Crystal  Space group  Case  Functional  Remark  Result
Ga₆Hf₁₀N  P3̄1m  -  v2-sregTM  -  N(E) within ~0.4 eV of EF 0.647 states/eV per atom
Mo₂W₂P₅As₃  Cm  under 6 GPa pressure  SCAN  -  N(E) within ~0.4 eV of EF 0.181 states/eV per atom
InCuO  P21/m  -  MS1  -  N(E) within ~0.4 eV of EF 0.153 states/eV per atom
Cu₂CoLa₆Ba₃  P3̄1m  P3̄1m ordered phase, 67% dissimilar pairs  DFT (PBEsol)  -  N(E) within ~0.4 eV of EF 1.522 states/eV per atom
GaAlCu₆Sr₄  Fmm2  -  HISS  -  N(E) within ~0.4 eV of EF 0.451 states/eV per atom
GaNb₄S₈  F4̄3m  under 2 GPa pressure  WC  -  N(E) within ~0.4 eV of EF 0.497 states/eV per atom
Fe2Co2Cu5Au3  Cm  -1.5% biaxial strain in the (001) plane  HSE06 hybrid DFT  -  N(E) within ~0.4 eV of EF 0.266 states/eV per atom; spin polarization near EF -15.05 %; maximum site-projected spin moment 3.242 μ_B
Ga₃Al₅P₄As₄  P1  under uniaxial strain of -4.5% in the [100] direction, other dimensions fixed  mBEEF  -  N(E) within ~0.4 eV of EF 0.225 states/eV per atom
Fe₂Pu  P6₃/mmc  -  PBEsol+SOC  doubtful: the cells may be in different spin or electronic states, so their differences needn't come from the stated change  N(E) within ~0.4 eV of EF 2.226 states/eV per atom
InZr₆Hf  Amm2  under uniaxial strain of +1.6% in the [001] direction  mTASK  -  N(E) within ~0.4 eV of EF 1.024 states/eV per atom
ZrNb₂TaS₈  P6̄m2  -  DFT-LDA  -  N(E) within ~0.4 eV of EF 0.592 states/eV per atom
Ge5S4Se6  P3m1  -  MS0  -  N(E) within ~0.4 eV of EF 0.121 states/eV per atom
MoAsP  Pca21  +1% biaxial strain in the (001) plane  HSE06 hybrid DFT  -  N(E) within ~0.4 eV of EF 0.141 states/eV per atom; elastic strain energy 3.607 meV atom⁻¹; ⟨σ∥⟩ (tension positive) 3.613 GPa
Al₆Ni₄CoIr  I4mm  -  HSE06 hybrid DFT  -  N(E) within ~0.4 eV of EF 0.310 states/eV per atom
Cr₆Fe₇  R3̄m  +2% equibiaxial strain in (0001)  DFT (PBEsol)  doubtful  N(E) within ~0.4 eV of EF 1.383 states/eV per atom; spin polarization near EF 0.93 %; maximum site-projected spin moment 0.974 μ_B; elastic strain energy 13.19 meV atom⁻¹; ⟨σ∥⟩ (tension positive) 9.570 GPa
SnNbTa₂Se₈  Pmm2  -  r2SCAN-L  -  N(E) within ~0.4 eV of EF 0.582 states/eV per atom